- Ag4InBi (No. 216): DFT-r2SCAN formation energy with spin-orbit coupling 0.068 eV/atom
- EuOI (No. 129): r2SCAN+rVV10 formation energy with spin-orbit coupling -2.556 eV/atom, states at Fermi level with spin-orbit coupling 0.74 per eV per atom
- Cs2Ho2PuSe6 (No. 12): r2SCAN+rVV10 (remark: 4f levels left out) formation energy with spin-orbit coupling -1.922 eV/atom
- Pt4AgBi (No. 216): DFT-r2SCAN formation energy with spin-orbit coupling 0.029 eV/atom
- BaPdNpTe3 (P21/m): r2SCAN+rVV10 formation energy with spin-orbit coupling -1.288 eV/atom
- TbPaMoO6 (No. 102): DFT-r2SCAN (remark: 4f levels left out) formation energy with spin-orbit coupling -3.197 eV/atom
- Cs3Pr3NpS8 (No. 166): r2SCAN+rVV10 (remark: 4f levels left out) formation energy with spin-orbit coupling -2.062 eV/atom
- DyUSe4 (No. 12): r2SCAN+rVV10 (remark: 4f levels left out) formation energy with spin-orbit coupling -1.649 eV/atom
- ErAcNpO6 (No. 163): DFT-r2SCAN (remark: 4f levels left out) formation energy with spin-orbit coupling -3.570 eV/atom
- NdScNpO6 (No. 163): DFT-r2SCAN (remark: 4f levels left out) formation energy with spin-orbit coupling -3.500 eV/atom
- TmPaGe2O8 (No. 119): DFT-r2SCAN (remark: 4f levels left out) formation energy with spin-orbit coupling -2.924 eV/atom
- NdPaN2Se (No. 107): DFT-r2SCAN (remark: 4f levels left out) formation energy with spin-orbit coupling -2.010 eV/atom
- ErPaV2O8 (No. 82): DFT-r2SCAN (remark: 4f levels left out) formation energy with spin-orbit coupling -3.296 eV/atom
- K3Tm3NpS8 (No. 166): r2SCAN+rVV10 (remark: 4f levels left out) formation energy with spin-orbit coupling -2.120 eV/atom
- ErPaMoO6 (No. 102): DFT-r2SCAN (remark: 4f levels left out) formation energy with spin-orbit coupling -3.229 eV/atom
- Laves phase CsBi2 (No. 227): r2SCAN+rVV10 formation energy with spin-orbit coupling -0.453 eV/atom
- Bi2Sb3 (No. 8): r2SCAN+rVV10 formation energy with spin-orbit coupling 0.019 eV/atom
- ErAgUS4 (No. 74): r2SCAN+rVV10 formation energy with spin-orbit coupling -1.633 eV/atom, states at Fermi level with spin-orbit coupling 0.12 per eV per atom
- NdPaO4 (No. 166): DFT-r2SCAN (remark: 4f levels left out) formation energy with spin-orbit coupling -3.973 eV/atom
- SmPuN2Br (No. 11): DFT-r2SCAN (remark: 4f levels left out) formation energy with spin-orbit coupling -1.783 eV/atom